First-principles data

K3ScNb2O8 (space group P-3m1) by r²SCAN -> hull distance 40 meV/atom, cohesive energy E_c 5.83 eV atom⁻¹, mass per unit volume 3.46 g/cm^3
ScNi4B (space group P6/mmm) by r²SCAN -> 400–700 nm absorption cross section per volume of a sphere in water in the small-particle limit 17 μm²/μm³, 700–1350 nm absorption cross section per volume of a sphere in water in the small-particle limit 4.0 μm²/μm³
Ni2SbTe (space group P-3m1) by r2SCAN+rVV10 -> cell volume per atom 19 Å3/atom
La4RuIr2 (space group C2/m) by r²SCAN -> ⟨V_Bader⟩(La) 23.3 Å^3, ⟨V_Bader⟩(Ru) 26.5 Å^3, ⟨V_Bader⟩(Ir) 29.4 Å^3
SiBiP (space group P3m1) by r2SCAN+rVV10 -> electron occupation of the 3p subshell per silicon atom 2.5, electron occupation of the 6s subshell per bismuth atom 1.9, DOS-weighted average of E − E_F over occupied Bi 6s states -10.83 eV, electron occupation of the 6p subshell per bismuth atom 3.0, DOS-weighted average of E − E_F over occupied Bi 6p states -2.72 eV, electron occupation of the 3p subshell per phosphorus atom 3.6
Sc2Zr3NbN6 (space group C2/m) by r²SCAN -> partial DOS of Sc 3d states at E_F per eV and Sc atom 0.19, partial DOS of Zr 4d states at E_F per eV and Zr atom 0.29, partial DOS of Nb 4d states at E_F per eV and Nb atom 1.14, partial DOS of N 2p states at E_F per eV and N atom 0.096
Rb2HfS3 (space group Cmcm) by r2SCAN+rVV10 -> minimum Hf–S interatomic distance 2.33 angstrom, minimum Rb–S interatomic distance 3.32 angstrom
Sc12Co5Ga (space group Immm) by r²SCAN -> largest local spin moment inside an integration sphere 1.28 μ_B
CaY2AgAu2Al3 (space group Amm2) by r²SCAN -> plasma frequency ω_p 4.03 eV, Fermi-surface rms average of v_F 4.97 ×10⁵ m/s, ρλ 16.2 ×10⁻¹⁶ Ω m², lowest plasma frequency ω_p 3.64 eV, highest plasma frequency ω_p in any direction 4.59 eV, best-axis ρλ 11.3 ×10⁻¹⁶ Ω m²
TiMnIr6 (space group P4/mmm) by r²SCAN -> abs(C_Q) for Mn 3.08 MHz, highest NQR transition frequency for Mn 0.924 MHz
LiPa2UO8 (space group F222) by r2SCAN shifted to the HSE06 gap -> long-wavelength index of refraction 2.18, ε_inf 4.75, 589 nm refractive index 2.24, optical birefringence (λ → ∞) 0.060, birefringence Δn at 589 nm 0.059, ν_d 25
CuAg5 (space group Cm) by r²SCAN -> interband contribution to ε_2 at 3 eV 3.0, interband contribution to ε_2 at 5 eV 3.6
RbSrBiBr6 (space group P-31c) by r2SCAN+rVV10 -> barycentre of the filled part of the Br 4p band referenced to the valence band edge E_v -1.09 eV
Na3NpGe2Te6 (space group C2/m) by r2SCAN+rVV10 -> net magnetization 0.2 Bohr magnetons per atom
Hf4PdCuP2 (space group Pm) by r²SCAN -> g(E_F) 0.51 per eV per atom
SrY2Se4 (space group Cmcm) by r2SCAN+rVV10 -> Pugh's ductility index (B/G) 1.98, longitudinal sound velocity 4.45 km/s, transverse wave speed c_T 2.44 km/s, average speed of sound 2.72 km/s, Debye temperature 268 K, glass limit of κ_lat 0.57 W m⁻¹ K⁻¹
ZnIn2CrO6 (space group P1) by r2SCAN+U -> bulk modulus B 150 GPa
HfCoRhIn (space group F-43m) by r²SCAN -> 400–700 nm absorption cross section per volume of a sphere in water in the small-particle limit 12 μm²/μm³, 700–1350 nm absorption cross section per volume of a sphere in water in the small-particle limit 5.4 μm²/μm³
Li2GeSiS4 (space group Pmn21) by r²SCAN -> minimum Si–S interatomic distance 2.11 angstrom, minimum Ge–S interatomic distance 2.38 angstrom, minimum Li–S interatomic distance 2.46 angstrom
ordered W0.5Mo0.5Si2 (space group P4/mmm) by r²SCAN -> partial DOS of W 5d states at E_F per eV and W atom 0.12, partial DOS of Mo 4d states at E_F per eV and Mo atom 0.15, partial DOS of Si 3p states at E_F per eV and Si atom 0.030
FeI3Br4 (space group Imm2) by r2SCAN+U+rVV10 -> m_h* along a 2.0 m0, hole effective mass along b 3.0 m0, hole eff. mass (c direction) 4.3 m0
CaPt2Zn (space group R-3m) by r²SCAN -> cell volume per atom 18 Å3/atom
InGa2 (space group Cmmm) by r²SCAN -> intensity reflection coefficient at 450 nm 91 %, intensity reflection coefficient at 550 nm 91 %, intensity reflection coefficient at 633 nm 90 %, intensity reflection coefficient at 650 nm 90 %
MnNiPd2 (space group P4/mmm) by r²SCAN -> interband contribution to ε_2 at 0.5 eV 26, interband contribution to ε_2 at 0.75 eV 34, interband contribution to ε_2 at 1 eV 29, interband contribution to ε_2 at 1.25 eV 21, interband contribution to ε_2 at 1.5 eV 20, interband contribution to ε_2 at 2 eV 21